indium zinc oxide (amorphous, 1 In per 5 Zn), O atom (bonded to 4 Zn; 3.19 Å from the defect) at interstitial H (charge -1; as H on metal; nearest metals Zn at 1.6 Å, Zn at 1.7 Å, Zn at 2.7 Å, Zn at 2.7 Å and Zn at 2.8 Å) by HSE06 on r2SCAN geometries (remark: such values missed their lab check; a learned potential made the glass; usually not the lowest form at this charge; the sign means little, as η is near 1) → NQCC C_Q for ¹⁷O -3.27 MHz
the product complex of the gas-phase abstraction RuCl4 + SiH3 → RuCl3 + SiH3Cl, doublet by ωB97X-D3(BJ) (remark: a ground state's spin is unsure) → S_rel (298 K, 1 bar, separated reactants as zero) -147.0 J/(mol K)
Σ3 (11-1)/(-1-15)[1-10] asymmetric tilt grain boundary in L12 Al3Sc by GGA-PBEsol (remark: not checked against measurements) → σGB (grain boundary energy) 0.824 J/m^2
beta-Si3N4, Al dopant on a Si site, N↑ − N↓ equivalent to 1 μB at q = 0 and 0 μB at q = -1 by DD-r2SCAN (remark: such values missed their lab check) → ħΩ (charge 0, 0/-1 configuration coordinate) 63 meV, ΔE_rel at q = -1, initial geometry q = 0 1.01 eV, electron–phonon coupling strength (Huang–Rhys factor) in charge state -1, from the geometry of charge state 0 12, ħΩ (charge -1, 0/-1 configuration coordinate) 73 meV, emission FWHM at 0 K for electron capture in charge state 0 0.69 eV
gaseous trimethylphosphine (PMe3), C atom (bonded to 3 H and P; one of 3 alike), isolated-molecule calculation by r2SCAN ΔSCF on r2SCAN+rVV10 geometries → C 1s BE (vs. E_vac, one-point calibration to experiment) 290.29 eV, carbon 1s core-electron binding energy shift (ΔCEBE) from C bonded to 4 H in gaseous CH4 -0.55 eV, initial-state contribution to the C 1s core-level shift relative to C bonded to 4 H in gas-phase CH4 0.40 eV, electronic relaxation part of the carbon 1s XPS shift, referenced to C attached to 4 H in CH4 vapour -0.95 eV
amorphous MoO3 with 4.1 OH/nm² (model of the native oxide on Mo), reaction OH* + EtOH → OEt* + H2O (EtOH = ethanol), in-plane cell area 1.46 nm² by r2SCAN+rVV10 (remark: not checked against measurements; one patch of a glass that a learned potential made) → reaction energy from the separated reactants to the separated products -0.21 eV
isolated neutral Rh–Pd diatomic system, lowest electronic state found, interaction energy divided by the bare nuclear Coulomb repulsion by scalar-relativistic r2SCAN (remark: not checked against measurements) → φ(r = 0.35 Å) 0.0968, φ(r = 0.4 Å) 0.0757, φ(r = 0.45 Å) 0.0607, φ(r = 0.5 Å) 0.0497, φ(r = 0.6 Å) 0.0340, φ(r = 0.7 Å) 0.0229
clean silicon (001) 2×1 surface under an equibiaxial in-plane strain of −1.5%, reaction SiHCl3(g) → SiHCl2* + Cl* (dissociative adsorption; the two halves go to the two atoms of one dimer) at whichever two nearby dimer atoms give the lowest path (bare Si and bare Si), in-plane supercell area 2.29 nm² by RPBE//r2SCAN+rVV10 (remark: r2SCAN+rVV10 missed its lab check on barriers) → activation barrier from the adsorbed state 0.25 eV, saddle-point energy relative to the separated reactants 0.41 eV, activation energy for the back reaction 1.88 eV, energetic span δE, max(Ej − Ei) with state j after state i 0.41 eV